Calculated properties

| Compound | Symmetry | System | Theory | Remark | Net moment [μB/atom] |
|---|---|---|---|---|---|
| CoSr2O2Cl2 | I4/mmm | - | v2-sregTM | - | 0.36 |
| BiNiPd6 | P4/mmm | - | HSE03 | doubtful: the run may have ended in a false, metastable or unconverged electronic or spin state | 0.28 |
| Ga2Co4Fe3 | P-3m1 | - | HISS | - | 1.69 |
| MnRuRhGe | F-43m | -1% biaxial strain in the (001) plane | DFT (PBEsol) | - | 1.00 |